Q: What does r²SCAN give for AlSi3O3N3 (Amm2, No. 38)?
A: The ΔEf is -2.06 eV per atom.

Task: estimate the DD-r2SCANH with spin-orbit coupling result for Ga2MgGeN4 (Cmc2_1, No. 36).
Answer: calculated band-gap energy 3.93 eV

Q: What does r²SCAN give for VCuLi2Se2S2 (P2, No. 3)?
A: The calculated band-gap energy is 1.29 eV.

Task: estimate the r²SCAN result for MoMgO4 (R-3c, No. 167).
Answer: K0 85 GPa

Task: estimate the r²SCAN result for In10CdCo5 (Pm, No. 6).
Answer: K0 76 GPa

Task: estimate the PBEsol result for NbHo3O7 (P2_1/c, No. 14).
Answer: crystal density 8.02 g/cc and signed distance to the hull of all other phases (positive above) 59 meV/atom

Q: What does HSE06 give for Al4Ga3TlI16 (P1, No. 1)?
A: The calculated direct gap Eg^dir is 4.02 eV.

Q: What does r2SCAN+U give for zircon-type VBiO4?
A: The net magnetic moment μ is 0.00 μB per atom.

Task: estimate the r²SCAN result for a GaZn2AgTe4(101) slab (I-42m, No. 121).
Answer: γ_surf 0.38 J m-2

Q: What does Meep, on r2SCAN with the gap of HSE06 give for Nb2TiSrBa4O12 (R-3m, No. 166)?
A: The WGP ER (λ = 193 nm) is 45.5 dB and the pass-axis transmittance of the wire grid at 193 nm is 28 %.

Q: What does HSE06 give for PbBaSe2 (I4_1/amd, No. 141) (carriers: both)?
A: The HSE06 electron effective mass along the lightest direction is 0.22 m_e, the maximum eigenvalue of the electron effective mass tensor at the HSE06 level is 3.77 m_e, the conduction-band DOS effective mass from HSE06 is 1.41 m_e, the assured DOS mass md* for electrons from HSE06 is 1.41 m_e, the electron Fermi-surface complexity factor calculated with the HSE06 hybrid functional is 9.3 and the assured Nv*K* for electrons (HSE06) is 9.3.

Q: What does PBEsol give for Mo5Ge2As2 (C2/m, No. 12)?
A: The modulus of rigidity is 90 GPa and the Young's modulus E is 228 GPa.